First-principles data

DFT-LDA run on Dy-doped rutile TiO2 with 2 Dy replacing Ti and 1 O vacancy per 12 formula units, lowest-energy arrangement identified, zero stress, space group P1, ideal rutile cell setting with a ≤ b (remark: the same calculation in PBEsol on the r2SCAN+rVV10 structure missed its lab check; the rutile cell is partly reconstructed; the rutile cell can't hold a distortion that may lower it) finished: ion-clamped dielectric constant in the a direction = 6.09, ε_∞ along b = 6.06, optical permittivity ε_∞ along c = 6.73